DFT results

According to AM05, MgSe$_{2}$ [R$\bar{3}$m] (+1.2% biaxial strain in the (0001) plane) has a volume of 25 Å³ per atom.

At the rVV10 level, GeAs$_{4}$STe$_{6}$ [P$\bar{3}$m1] shows a volume of 28 Å³ per atom.

According to GGA-PBEsol, KNaLiP [R3m] has a volume of 26 Å³ per atom.

At the HSE06 level, MnNi$_{2}$Ga [P4/mmm] (remark: doubtful: it relaxed to a cell whose proportions differ from the given one's by over 8%) shows a volume of 12 Å³ per atom.